First-principles data

Task: estimate the r2SCAN+D3(BJ) result for a 2D slab of thallium oxide (Tl₂O) (R-3m, no. 166) (2L).
Answer: electron affinity 3.79 eV